{"formula": "low-density non-crystalline InGaZnO4 (mass density 5.24 g/cm³)", "case": "random O atom, without defects", "xc": "r2SCAN with half a core hole", "remark": "such values missed their lab check; a learned potential made the glass", "mean O K-edge absorption onset over 64 sites (cross-section threshold 0.25 Mb, 1 eV broadening, calibrated to the measured ZnO peak) [eV]": 532.12, "onset energy E_onset of the O K absorption edge at 0.25 Mb (smallest of 64 site values, 1 eV broadening, calibrated against the measured ZnO peak) [eV]": 531.25, "photon energy at which the O K-edge absorption cross-section rises to 0.25 Mb (highest of 64 sites, 1 eV broadening, calibrated on the experimental ZnO peak) [eV]": 533.30, "1σ scatter of the O K-edge XAS onset over 64 sites [eV]": 0.58, "photon energy at which the O K-edge cross-section first reaches 0.25 Mb, averaged over the 6 sites bonded to 2 Ga and 1 Zn (1 eV broadening, calibrated to the measured ZnO peak) [eV]": 532.95, "mean O K-edge NEXAFS onset of the 3 sites having 3 Ga as bonded neighbours (threshold of 0.25 Mb, spectra broadened by 1 eV and calibrated to the experimental peak of ZnO) [eV]": 533.16}